Calculated properties

compound  system  theory  remark  ETS(covered) − ETS(clean), both relative to the gas phase [eV]
the reaction Ru(Me-amd)2(CO)2* → Ru(Me-amd)(CO)2* + Me-amd* on Ru(0001) precovered with 5.0 CH3 per nm²  1.59 nm² cell, Me-amd: N,N'-dimethylacetamidinate  optB88-vdW//rev-vdW-DF2  the same calculation in rev-vdW-DF2 missed its lab check on clean surfaces' barriers; the clean surface was searched harder than the layer; DFT didn't follow the whole path; it binds differently on the clean surface  2.47
reaction Ir(CH2CHCHCH2)(Cp)* → Ir(CH2CHCCH2)(Cp)* + H* on Ir(211) precovered with 7.7 NH per nm²  1.82 nm² surface supercell  r2SCAN+rVV10//rev-vdW-DF2  the same calculation in rev-vdW-DF2 missed its lab check on clean surfaces' barriers; the barrier may be too high, as the path starts above the reactants' lowest state; the clean surface was searched harder than the layer; it binds differently on the clean surface  3.33
Rh(acac)(CO)2* = Rh(acac)(CO)* + CO* on Al-covered Rh(111), 11.4 Al per nm²  1.57 nm² cell, acac: acetylacetonate  RPBE//rev-vdW-DF2  the layer has a lower arrangement that the search missed; the surface itself rearranges; the search may have missed a lower arrangement of the layer; it binds differently on the clean surface  -1.05
formation of CHOH* and O* from HCOOH* on the Mo(110) slab with EtCp preadsorbed at a surface density of 2.3 nm⁻²  1.75 nm² surface supercell  RPBE//rev-vdW-DF2  the clean surface's cell may differ in width  0.52